Calculated properties

PtNi2 (Cmcm); HSE06; calculated band gap 0.00 eV
scheelite-type strontium molybdate (I4_1/a), Al incorporated on the Mo sublattice (AlMo), 1 out of 4; AM05; net spin moment of the cell 3 μB; largest spin moment on one atom 0.552 μB